Simulation summary

formula & symmetry & theory & remark & ΔH$_f$ [eV/atom] \\
\hline
CuAl2-type Cr$_2$B & - & r2SCAN & - & -0.22 \\
Na$_2$BeSiSe$_4$ & #82 & HSE06 & - & -0.94 \\
GaIn$_3$TeSe$_3$ & #6 & r2SCAN+D3(BJ) & - & -0.57 \\
ZrHfH$_4$S$_4$ & #12 & r2SCAN+D3(BJ) & - & -1.11 \\
SnNbBa$_2$O$_6$ & #225 & SevenNet-0 (machine-learned potential) & - & -2.50 \\
TiPt$_2$Ni$_2$Si$_3$ & #3 & PET-OMat-S (machine-learned potential) & - & -0.50 \\
CdLiKO$_2$ & #12 & SevenNet-l3i5 (machine-learned potential) & - & -1.36 \\
LaZnSi & I41md & PBEsol & - & -0.65 \\
Os$_2$SrO$_6$ & #162 & MACE-MPA-0+D3(BJ) (machine-learned potential) & - & -1.67 \\
GaAl$_3$Mn$_{16}$Ti$_4$ & #215 & r2SCAN & - & 0.06 \\
CuK$_2$O$_2$ & #139 & LDA & doubtful: it includes the strain energy of another functional's geometry & -1.17 \\
GdSr$_2$O$_4$ & #55 & HSE06 & doubtful: it includes the strain energy of another functional's geometry & -2.70 \\
Pd$_5$RuGeSi$_2$ & #38 & rev-vdW-DF2 & doubtful: it includes the strain energy of another functional's geometry & -0.45 \\
Pt$_8$Ti & #139 & r2SCAN+SOC & doubtful: it includes the strain energy of another functional's geometry & -0.46 \\
SnGa$_2$Au$_2$ & #194 & PET-MAD-S 1.6 (machine-learned potential) & - & -0.20 \\
Co$_2$Cu$_4$Ba$_4$O$_4$Se$_3$S & #38 & PBEsol & - & -1.32 \\